At the binary-encounter-Bethe (BEB) theory on G0W0 levels//ωB97X-D3(BJ) level, gaseous SeHF (name: fluorohydridoselenium) (remark: not checked against measurements) shows a total electron-impact ionization cross section at 10 eV of 0.0212 Å², a total electron-impact ionization cross section at 12 eV of 0.334 Å², a total electron-impact ionization cross section at 15 eV of 0.861 Å², a total electron-impact ionization cross section at 20 eV of 1.97 Å², a total electron-impact ionization cross section at 30 eV of 3.64 Å² and a total electron-impact ionization cross section at 50 eV of 5.06 Å².

At the binary-encounter-Bethe (BEB) theory on G0W0 levels//ωB97X-D3(BJ) level, gaseous ReS3 (name: rhenium trisulfide) (remark: not checked against measurements) shows a total electron-impact ionization cross section at 10 eV of 0.122 Å², a total electron-impact ionization cross section at 12 eV of 1.30 Å², a total electron-impact ionization cross section at 15 eV of 4.26 Å², a total electron-impact ionization cross section at 20 eV of 8.44 Å², a total electron-impact ionization cross section at 30 eV of 13.5 Å² and a total electron-impact ionization cross section at 50 eV of 16.7 Å².

According to binary-encounter-Bethe (BEB) theory on G0W0 levels//ωB97X-D3(BJ), gaseous MgCl(OtBu) (name: (tert-butoxo)chloromagnesium) (remark: not checked against measurements) has a total electron-impact ionization cross section at 10 eV of 0.0227 Å², a total electron-impact ionization cross section at 12 eV of 0.512 Å², a total electron-impact ionization cross section at 15 eV of 2.75 Å², a total electron-impact ionization cross section at 20 eV of 7.37 Å², a total electron-impact ionization cross section at 30 eV of 13.7 Å² and a total electron-impact ionization cross section at 50 eV of 18.7 Å².

At the binary-encounter-Bethe (BEB) theory on Hartree-Fock orbitals with an ωB97M-V threshold level, gaseous Co(OAc)3 (name: tris(acetato)cobalt) (remark: not checked against measurements; its ionization threshold is unsure) shows a total electron-impact ionization cross section at 10 eV of 0.0191 Å², a total electron-impact ionization cross section at 12 eV of 0.111 Å², a total electron-impact ionization cross section at 15 eV of 0.893 Å², a total electron-impact ionization cross section at 20 eV of 4.51 Å², a total electron-impact ionization cross section at 30 eV of 11.6 Å² and a total electron-impact ionization cross section at 50 eV of 18.8 Å².

According to binary-encounter-Bethe (BEB) theory on G0W0 levels//ωB97X-D3(BJ), gaseous CoMe(CO) (name: carbonyl(methyl)cobalt) (remark: not checked against measurements) has a total electron-impact ionization cross section at 10 eV of 0.252 Å², a total electron-impact ionization cross section at 12 eV of 0.843 Å², a total electron-impact ionization cross section at 15 eV of 1.97 Å², a total electron-impact ionization cross section at 20 eV of 3.97 Å², a total electron-impact ionization cross section at 30 eV of 7.07 Å² and a total electron-impact ionization cross section at 50 eV of 9.78 Å².

At the binary-encounter-Bethe (BEB) theory on G0W0 levels//ωB97X-D3(BJ) level, gaseous SeMe(tBu) (name: (tert-butyl)(methyl)selenium) (remark: not checked against measurements) shows a total electron-impact ionization cross section at 10 eV of 0.569 Å², a total electron-impact ionization cross section at 12 eV of 1.44 Å², a total electron-impact ionization cross section at 15 eV of 3.57 Å², a total electron-impact ionization cross section at 20 eV of 8.16 Å², a total electron-impact ionization cross section at 30 eV of 14.5 Å² and a total electron-impact ionization cross section at 50 eV of 19.2 Å².

According to binary-encounter-Bethe (BEB) theory on G0W0 levels//ωB97X-D3(BJ), gaseous FeF2(CO)4 (name: tetracarbonyldifluoroiron) (remark: not checked against measurements; a ground state's spin is unsure) has a total electron-impact ionization cross section at 10 eV of 0.0151 Å², a total electron-impact ionization cross section at 12 eV of 0.288 Å², a total electron-impact ionization cross section at 15 eV of 1.28 Å², a total electron-impact ionization cross section at 20 eV of 3.79 Å², a total electron-impact ionization cross section at 30 eV of 9.23 Å² and a total electron-impact ionization cross section at 50 eV of 14.9 Å².

At the binary-encounter-Bethe (BEB) theory on G0W0 levels//ωB97X-D3(BJ) level, gaseous Sn(OH)(dmamp) (name: (1-dimethylamino-2-methyl-2-propoxo)(hydroxo)tin) (remark: not checked against measurements) shows a total electron-impact ionization cross section at 10 eV of 0.429 Å², a total electron-impact ionization cross section at 12 eV of 1.51 Å², a total electron-impact ionization cross section at 15 eV of 4.27 Å², a total electron-impact ionization cross section at 20 eV of 10.3 Å², a total electron-impact ionization cross section at 30 eV of 19.1 Å² and a total electron-impact ionization cross section at 50 eV of 26.3 Å².

At the binary-encounter-Bethe (BEB) theory on G0W0 levels//ωB97X-D3(BJ) level, gaseous BH(OMe) (name: hydrido(methoxo)boron) (remark: not checked against measurements) shows a total electron-impact ionization cross section at 10 eV of 0.224 Å², a total electron-impact ionization cross section at 12 eV of 0.447 Å², a total electron-impact ionization cross section at 15 eV of 0.982 Å², a total electron-impact ionization cross section at 20 eV of 2.38 Å², a total electron-impact ionization cross section at 30 eV of 4.60 Å² and a total electron-impact ionization cross section at 50 eV of 6.50 Å².

At the binary-encounter-Bethe (BEB) theory on G0W0 levels//ωB97X-D3(BJ) level, gaseous Pt(PF3)2 (name: bis(trifluorophosphine)platinum) (remark: not checked against measurements) shows a total electron-impact ionization cross section at 10 eV of 0.240 Å², a total electron-impact ionization cross section at 12 eV of 1.23 Å², a total electron-impact ionization cross section at 15 eV of 2.77 Å², a total electron-impact ionization cross section at 20 eV of 5.64 Å², a total electron-impact ionization cross section at 30 eV of 11.2 Å² and a total electron-impact ionization cross section at 50 eV of 16.5 Å².

At the binary-encounter-Bethe (BEB) theory on G0W0 levels//ωB97X-D3(BJ) level, gaseous CoCl2(NMe3) (name: dichloro(trimethylamine)cobalt) (remark: not checked against measurements) shows a total electron-impact ionization cross section at 10 eV of 0.0119 Å², a total electron-impact ionization cross section at 12 eV of 0.673 Å², a total electron-impact ionization cross section at 15 eV of 2.74 Å², a total electron-impact ionization cross section at 20 eV of 6.97 Å², a total electron-impact ionization cross section at 30 eV of 13.4 Å² and a total electron-impact ionization cross section at 50 eV of 19.1 Å².

At the binary-encounter-Bethe (BEB) theory on Hartree-Fock orbitals with an ωB97M-V threshold level, gaseous Si(OMe)3(dmae) (name: (2-dimethylaminoethoxy)trimethoxysilane) (remark: not checked against measurements) shows a total electron-impact ionization cross section at 10 eV of 0.313 Å², a total electron-impact ionization cross section at 12 eV of 0.660 Å², a total electron-impact ionization cross section at 15 eV of 2.49 Å², a total electron-impact ionization cross section at 20 eV of 7.83 Å², a total electron-impact ionization cross section at 30 eV of 17.2 Å² and a total electron-impact ionization cross section at 50 eV of 26.0 Å².

According to binary-encounter-Bethe (BEB) theory on G0W0 levels//ωB97X-D3(BJ), gaseous MnCpF (name: (cyclopentadienyl)fluoromanganese) (remark: not checked against measurements) has a total electron-impact ionization cross section at 10 eV of 0.259 Å², a total electron-impact ionization cross section at 12 eV of 0.827 Å², a total electron-impact ionization cross section at 15 eV of 2.22 Å², a total electron-impact ionization cross section at 20 eV of 5.37 Å², a total electron-impact ionization cross section at 30 eV of 10.2 Å² and a total electron-impact ionization cross section at 50 eV of 14.6 Å².

At the binary-encounter-Bethe (BEB) theory on G0W0 levels//ωB97X-D3(BJ) level, gaseous cyclohexene (remark: not checked against measurements) shows a total electron-impact ionization cross section at 10 eV of 0.118 Å², a total electron-impact ionization cross section at 12 eV of 0.586 Å², a total electron-impact ionization cross section at 15 eV of 2.23 Å², a total electron-impact ionization cross section at 20 eV of 5.83 Å², a total electron-impact ionization cross section at 30 eV of 11.2 Å² and a total electron-impact ionization cross section at 50 eV of 15.4 Å².

At the binary-encounter-Bethe (BEB) theory on Hartree-Fock orbitals with an ωB97M-V threshold level, gaseous YCl2(NHtBu) (name: (tert-butylamido)dichloroyttrium) (remark: not checked against measurements) shows a total electron-impact ionization cross section at 10 eV of 0.189 Å², a total electron-impact ionization cross section at 12 eV of 0.527 Å², a total electron-impact ionization cross section at 15 eV of 2.97 Å², a total electron-impact ionization cross section at 20 eV of 8.23 Å², a total electron-impact ionization cross section at 30 eV of 15.4 Å² and a total electron-impact ionization cross section at 50 eV of 21.5 Å².

According to binary-encounter-Bethe (BEB) theory on G0W0 levels//ωB97X-D3(BJ), gaseous SnEtCl2 (name: dichloro(ethyl)tin) (remark: not checked against measurements) has a total electron-impact ionization cross section at 10 eV of 0.132 Å², a total electron-impact ionization cross section at 12 eV of 0.650 Å², a total electron-impact ionization cross section at 15 eV of 2.98 Å², a total electron-impact ionization cross section at 20 eV of 7.23 Å², a total electron-impact ionization cross section at 30 eV of 12.8 Å² and a total electron-impact ionization cross section at 50 eV of 16.7 Å².